First-principles data

PBEsol gives the (11-20) facet of BaPbS2 (barium lead sulfide) (R-3m, No. 166) (slab thickness = 8.7 Å) an ionization potential of 3.99 eV.
r2SCAN predicts that 4H-CSi(10-10) surface (H-capped slab of thickness 10.7 Å) has an ionization potential of 5.21 eV.
PBE predicts that ordered Mg0.5Zn0.5O(100) surface (Pmmn, No. 59) (slab thickness = 4.6 Å) has a ⟨dNN⟩ of 2.086 Å, a film thickness t from the outermost nuclear positions of 2.995 Å and a minimum distance between any two atoms of 2.039 Å.
PBEsol predicts that niccolite (AsNi) has a D(E) averaged from about 0.4 eV below to about 0.4 eV above EF of 0.575 states/eV per atom.
PET-OMat-S (machine-learned potential) predicts that Br substituting for Se in ScSe (I4/mmm) (under -1.6% of biaxial strain in the (001) plane, 1 in 16) has a substitution energy of 1.46 eV.
HSE06@PBE gives zinc-blende InP(110) surface (slab thickness = 8.4 Å) a computed Eg of 1.83 eV. Experimentally, bulk InP (cubic (-43m), F-43m) has a band gap of 1.35 eV.
PBEsol gives Ag2BrCl2Cs (P2_1/m, No. 11) a VRH shear modulus G of 4.61 GPa, a Hill Young's modulus EH of 11.87 GPa, a highest Γ-point phonon frequency of the simulation cell of 225.9 cm^-1, a νH of 0.287, a polycrystalline longitudinal elastic wave velocity vl of 1.825 km s⁻¹ and a transverse sound velocity vt of the polycrystalline aggregate of 0.997 km s⁻¹.
LDA+SOC gives a free-standing 2D crystal of MoSSe (P-3m1, No. 164) (2-layer) an ionization potential of 6.02 eV.